According to r2SCAN, ZnBeTe<sub>2</sub> (P-4m2, no. 115) has a lattice thermal conductivity in its best direction at 300 K by the Boltzmann equation in r2SCAN of 21.32 W/(m K).